Simulation summary

| Formula | Case | Method | Remark | Result |
|---|---|---|---|---|
| In-Ga-Zn oxide (amorphous, 2:2:1 metal atomic ratio) | hydroxyl's H at interstitial H (charge -1; with two electrons trapped on metals) | HSE06 on r²SCAN geometries | such values missed their lab check, which had only other elements; a learned potential made the glass; some sites may ionize in a larger cell; some sites aren't minima in HSE06; some sites include a lasting rearrangement of the glass; most sites are probably less stable than at charge +1 | size of the quadrupole coupling C_Q of ²H (mean over the 5 sites where its O is bonded to 2 In and 1 Zn) 0.235 MHz; size of the quadrupole coupling C_Q of ²H (mean over the 6 sites where its O is bonded to 3 In) 0.219 MHz; size of the quadrupole coupling C_Q of ²H (mean over the 4 sites where its O is bonded to 1 In and 1 Ga) 0.250 MHz; size of the quadrupole coupling C_Q of ²H (mean over the 4 sites where its O is bonded to 1 In, 1 Ga and 1 Zn) 0.256 MHz |
| Ga-Zn-O in the amorphous phase (Ga:Zn at. ratio 1:5) | hydroxyl's H at interstitial H (charge -1; with two electrons trapped on metals) | LAK on r²SCAN geometries | such values missed their lab check, which had only other elements; a learned potential made the glass; some sites may ionize in a larger cell; most sites include a lasting rearrangement of the glass; most sites are probably less stable than at charge +1 | size of the quadrupole coupling C_Q of ²H (mean over 8 sites) 0.236 MHz; size of the quadrupole coupling C_Q of ²H (lowest of 8 sites) 0.153 MHz; size of the quadrupole coupling C_Q of ²H (highest of 8 sites) 0.288 MHz; scatter (1σ) of the size of the quadrupole coupling C_Q of ²H (over 8 sites) 0.042 MHz |
| amorphous In-Ga-Zn oxide (In:Ga:Zn = 2:3:1) | hydroxyl's H at interstitial H (charge -1; with two electrons trapped on metals) | LAK on r²SCAN geometries | such values missed their lab check, which had only other elements; a learned potential made the glass; some sites may ionize in a larger cell; some sites include a lasting rearrangement of the glass; most sites are probably less stable than at charge +1 | size of the quadrupole coupling C_Q of ²H (mean over 8 sites) 0.212 MHz; size of the quadrupole coupling C_Q of ²H (lowest of 8 sites) 0.177 MHz; size of the quadrupole coupling C_Q of ²H (highest of 8 sites) 0.278 MHz; scatter (1σ) of the size of the quadrupole coupling C_Q of ²H (over 8 sites) 0.031 MHz |
| In-Ga-Zn oxide (amorphous, 2:1:3 metal atomic ratio) | H on metal at an O vacancy holding two H (charge 0) | LAK on r²SCAN geometries | such values missed their lab check, which had only other elements; a learned potential made the glass | size of the quadrupole coupling C_Q of ²H (mean over 4 sites) 0.071 MHz; size of the quadrupole coupling C_Q of ²H (lowest of 4 sites) 0.034 MHz; size of the quadrupole coupling C_Q of ²H (highest of 4 sites) 0.092 MHz; scatter (1σ) of the size of the quadrupole coupling C_Q of ²H (over 4 sites) 0.026 MHz |
| In-Ga-Zn oxide (amorphous, 2:1:2 metal atomic ratio) | hydroxyl's H at interstitial H (charge -1; with two electrons trapped on metals) | LAK on r²SCAN geometries | such values missed their lab check, which had only other elements; a learned potential made the glass; most sites may ionize in a larger cell; some sites aren't minima in HSE06; most sites include a lasting rearrangement of the glass; most sites are probably less stable than at charge +1 | size of the quadrupole coupling C_Q of ²H (mean over 16 sites) 0.228 MHz; size of the quadrupole coupling C_Q of ²H (lowest of 16 sites) 0.156 MHz; size of the quadrupole coupling C_Q of ²H (highest of 16 sites) 0.304 MHz; scatter (1σ) of the size of the quadrupole coupling C_Q of ²H (over 16 sites) 0.051 MHz; size of the quadrupole coupling C_Q of ²H (mean over the 3 sites where its O is bonded to 2 In and 1 Zn) 0.222 MHz; size of the quadrupole coupling C_Q of ²H (mean over the 3 sites where its O is bonded to 1 In and 1 Zn) 0.234 MHz |
| In-Ga-Zn oxide (amorphous, 1:4:1 metal atomic ratio) | H on metal at an O vacancy holding one H (charge -1; with two electrons trapped on metals) | HSE06 on r²SCAN geometries | such values missed their lab check, which had only other elements; a learned potential made the glass; some sites may ionize in a larger cell; some sites include a lasting rearrangement of the glass; most sites are probably less stable than at charge +1 | size of the quadrupole coupling C_Q of ²H (mean over 6 sites) 0.076 MHz; size of the quadrupole coupling C_Q of ²H (lowest of 6 sites) 0.060 MHz; size of the quadrupole coupling C_Q of ²H (highest of 6 sites) 0.087 MHz; scatter (1σ) of the size of the quadrupole coupling C_Q of ²H (over 6 sites) 0.009 MHz |
| In-Ga-Zn oxide (amorphous, 1:3:2 metal atomic ratio) | H on metal at interstitial H (charge -1) | HSE06 on r²SCAN geometries | such values missed their lab check, which had only other elements; a learned potential made the glass; some sites aren't minima in HSE06; some sites include a lasting rearrangement of the glass; most sites probably have a lower form | size of the quadrupole coupling C_Q of ²H (mean over the 8 sites where it's bonded to 1 In and 1 Zn) 0.055 MHz; size of the quadrupole coupling C_Q of ²H (mean over the 3 sites where it's bonded to 2 Zn) 0.072 MHz |
| In-Zn-O in the amorphous phase (In:Zn at. ratio 1:5) | H on metal at interstitial H (charge -1) | HSE06 on r²SCAN geometries | such values missed their lab check, which had only other elements; a learned potential made the glass; most sites probably have a lower form | size of the quadrupole coupling C_Q of ²H (mean over 8 sites) 0.060 MHz; size of the quadrupole coupling C_Q of ²H (lowest of 8 sites) 0.048 MHz; size of the quadrupole coupling C_Q of ²H (highest of 8 sites) 0.081 MHz; scatter (1σ) of the size of the quadrupole coupling C_Q of ²H (over 8 sites) 0.012 MHz |
| amorphous In-Ga-Zn oxide (In:Ga:Zn = 3:1:2) | H on metal at an O vacancy holding one H (charge +1) | LAK on r²SCAN geometries | such values missed their lab check, which had only other elements; a learned potential made the glass; some sites aren't minima in HSE06; some sites include a lasting rearrangement of the glass | size of the quadrupole coupling C_Q of ²H (mean over 19 sites) 0.053 MHz; size of the quadrupole coupling C_Q of ²H (lowest of 19 sites) 0.033 MHz; size of the quadrupole coupling C_Q of ²H (highest of 19 sites) 0.076 MHz; scatter (1σ) of the size of the quadrupole coupling C_Q of ²H (over 19 sites) 0.012 MHz; size of the quadrupole coupling C_Q of ²H (mean over the 4 sites where it's bonded to 2 In) 0.057 MHz; size of the quadrupole coupling C_Q of ²H (mean over the 3 sites where it's bonded to 3 In) 0.044 MHz |
| a-InGaZnO₄ (low density, 4.75 g/cc) | H on metal at an O vacancy holding one H (charge -1; with two electrons trapped on metals) | r2SCAN | such values missed their lab check, which had only other elements; a learned potential made the glass; some sites may ionize in a larger cell; some sites aren't minima in HSE06; some sites include a lasting rearrangement of the glass; most sites are probably less stable than at charge +1 | size of the quadrupole coupling C_Q of ²H (mean over 24 sites) 0.071 MHz; size of the quadrupole coupling C_Q of ²H (lowest of 24 sites) 0.045 MHz; size of the quadrupole coupling C_Q of ²H (highest of 24 sites) 0.098 MHz; scatter (1σ) of the size of the quadrupole coupling C_Q of ²H (over 24 sites) 0.013 MHz; size of the quadrupole coupling C_Q of ²H (mean over the 5 sites where it's bonded to 1 Ga) 0.074 MHz; size of the quadrupole coupling C_Q of ²H (mean over the 6 sites where it's bonded to 1 Ga and 1 Zn) 0.077 MHz |
| In-Ga-Zn oxide (amorphous, 1:2:1 metal atomic ratio) | H on metal at an O vacancy holding two H (charge +2) | HSE06 on r²SCAN geometries | such values missed their lab check, which had only other elements; a learned potential made the glass; some sites include a lasting rearrangement of the glass | size of the quadrupole coupling C_Q of ²H (mean over 4 sites) 0.058 MHz; size of the quadrupole coupling C_Q of ²H (lowest of 4 sites) 0.047 MHz; size of the quadrupole coupling C_Q of ²H (highest of 4 sites) 0.079 MHz; scatter (1σ) of the size of the quadrupole coupling C_Q of ²H (over 4 sites) 0.015 MHz |
| In-Ga-Zn oxide (amorphous, 3:2:1 metal atomic ratio) | H on metal at interstitial H (charge -1) | r2SCAN | such values missed their lab check, which had only other elements; a learned potential made the glass; some sites aren't minima in HSE06; some sites include a lasting rearrangement of the glass; most sites probably have a lower form | size of the quadrupole coupling C_Q of ²H (mean over 7 sites) 0.058 MHz; size of the quadrupole coupling C_Q of ²H (lowest of 7 sites) 0.037 MHz; size of the quadrupole coupling C_Q of ²H (highest of 7 sites) 0.081 MHz; scatter (1σ) of the size of the quadrupole coupling C_Q of ²H (over 7 sites) 0.015 MHz |